| formula | space group | method | formation energy [eV per atom] |
|---|---|---|---|
| BaIr2Cd | R-3m | HSE06 | -0.09 |